Simulation summary

## SrNb₂C₂ (P2/m, no. 10)
DFT-PBEsol results
enthalpy of formation: 0.1 eV per atom

## BaZrO₂Se (P4/mmm, no. 123)
DFT-PBEsol results
minimum optical phonon frequency ω_min at the Γ point (imaginary modes negative): -123.1 cm^-1

## Mg4GeSiO8 (P3m1), -1.6% uniaxial strain along [0001]
DFT-r2SCAN results
remark: doubtful: the differences between the cells may be largely numerical noise or rounding
conduction-band effective mass: 0.44 m_e

## Cd₂ZnS₃ (P3m1, no. 156)
Stillinger-Weber (force field) results
elastic stiffness coefficient c44: 34.88 GPa
Poisson's ratio (Voigt–Reuss–Hill average): 0.269
aggregate compressional wave velocity VP: 5.226 km/s
S-wave velocity of the polycrystalline material: 2.936 km/s
Debye temperature (elastic): 342.1 K

## InBN₂ (R3m, no. 160)
DFT-PBE results
remark: without LO-TO splitting
highest optical phonon frequency at Γ: 1137 cm^-1

## Y₄Sb₂O (I4/mmm, no. 139)
MACE-MPA-0 (machine-learned potential) results
elastic stiffness coefficient c44: 20.43 GPa

## SbAsSeTe₂, freestanding sheet
DFT-PBE results
ionisation energy: 5.0 eV

## CaAg₂GeO₄ (I4̄2m, no. 121)
DFT (LDA) results
minimum optical phonon frequency ω_min at the Γ point (imaginary modes negative): 29.48 cm^-1

## Pb₄As (I4/mmm, no. 139)
DFT-PBEsol results
cell volume per atom: 28 Å3/atom

## LaScSi₂O₇ (C2, no. 5)
DFT-PBEsol results
remark: doubtful
harmonic average of the effective mass of holes over crystal directions: 2.485 m_e

## Sr₃HfTiO₇ (I4mm, no. 107), +1.5% uniaxial strain along [001]
MACE-MPA-0 (machine-learned potential) results
strain energy: 1.969 meV/atom
σ (uniaxial, tension positive): 2.920 GPa

## AuCl, freestanding sheet, on the lattice of AuBr
DFT-HSE06 results
theoretical band-gap energy: 3.5 eV

## RuAg (R3̄m, no. 166)
DFT-PBE results
cell volume per atom: 16 Å3/atom

## AsFe₂SbO₆ (R3m, no. 160)
LDA+U results
remark: not the ground state
net magnetic moment μ: 1.0 μ_B/atom

## GeSi₂O₆ (C2, no. 5), on the lattice of SnSi2O6
DFT-PBE results
theoretical band-gap energy: 4.2 eV

## Ag₂Cl₃ (R3̄c, no. 167)
DFT-r2SCAN results
enthalpy of formation: -0.6 eV per atom

## ordered Ga₀.₈Al₀.₂P (Imm2, no. 44), -2.4% biaxial strain in the (001) plane
DFT-PBE results
cell parameter a: 3.802 Å
unit-cell parameter b: 19.00 Å
c-axis length: 5.614 Å
theoretical density: 3.774 g/cm³
average distance from each atom to its closest neighbor: 2.361 Å
shortest Al–neighbor distance in the first coordination shell: 2.360 Å

## Na₄NiPdAs₄ (C2/m, no. 12)
PET-OMat-S (machine-learned potential) results
cell volume per atom: 22 Å3/atom

## ordered Ge₁.₅Si₁.₅N₄ (C2, no. 5)
MACE-MPA-0 (machine-learned potential) results
enthalpy of formation: -0.5 eV per atom

## Cs₂PbO₃ (Cmcm, no. 63)
DFT-PBEsol results
remark: doubtful
harmonic average of the effective mass of holes over crystal directions: 2.584 m_e

## HfSnS₄, freestanding sheet
optB88-vdW results
ionisation energy: 6.7 eV

## InGa₂P₃ (I4̄m2, no. 119), on the lattice of InGa2As3
HSE03 results
theoretical Eg (direct): 1.134 eV

## L12 Pt₃Ga
PET-MAD-S 1.6 (machine-learned potential) results
aggregate compressional wave velocity VP: 4.091 km/s
S-wave velocity of the polycrystalline material: 1.932 km/s
Debye temperature (elastic): 262.9 K

## BaSe3 (P-421m), +3% uniaxial strain along [100], other dimensions held
PET-OMat-S (machine-learned potential) results
strain energy: 3.683 meV/atom
σ (uniaxial, tension positive): 1.263 GPa